Simulation summary

Y on C's site in 3C-SiC (space group F-43m) was studied in DFT-HSE06, where its distance between Y and its nearest neighbor C in the +1 charge state equals 2.45 Å, its Y displacement from the ideal lattice site, charge state +1 equals 0.90 Å, its distance between Y and its nearest neighbor Si in the 0 charge state equals 2.45 Å and its Y displacement from the ideal lattice site, charge state 0 equals 0.96 Å.